Computed values

hydroxylated α-cristobalite SiO2(101) with 4.9 single silanols per nm², reaction O-H* + SbCl3 → O-SbCl2* + HCl (first ligand exchange), 1.63 nm² simulation cell by transition-state theory on HSE06-D3(BJ)//r2SCAN+rVV10 (remark: r2SCAN+rVV10 missed its lab check on barriers; the products lie above the transition state; this method's largest rise lies between other states) -> base-10 logarithm of the per-site rate (s⁻¹, per free site) of barrier crossing from the gas at 1 Torr and 100 °C 2.2, base-10 logarithm of the per-site rate (s⁻¹, per free site) of barrier crossing from the gas at 1 Torr and 200 °C 1.8, base-10 logarithm of the per-site rate (s⁻¹, per free site) of barrier crossing from the gas at 1 Torr and 300 °C 1.5, base-10 logarithm of the per-site rate (s⁻¹, per free site) of barrier crossing from the gas at 1 Torr and 400 °C 1.4, log10 of the rate constant in s⁻¹ from the adsorbed state at 100 °C 3.8, log10 of the rate constant in s⁻¹ from the adsorbed state at 200 °C 5.5
chlorine-covered (111) surface of silicon, reaction SiH4(g) + Cl* → SiH3* + HCl(g) (exchange with a surface group; the two bonds swap partners) at a surface Si atom, computational cell spanning 1.15 nm^2 by transition-state theory on r2SCAN+rVV10 (remark: not checked against measurements; a lower path may exist) -> log10 reaction rate (s⁻¹ per free site, from the gas, 1 Torr, 400 °C) -26.5, log10 reaction rate (s⁻¹ per free site, from the gas, 1 Torr, 600 °C) -19.6, log10 reaction rate (s⁻¹ per free site, from the gas, 1 Torr, 800 °C) -15.3, log10 reaction rate (s⁻¹ per free site, from the gas, 1 Torr, 1000 °C) -12.3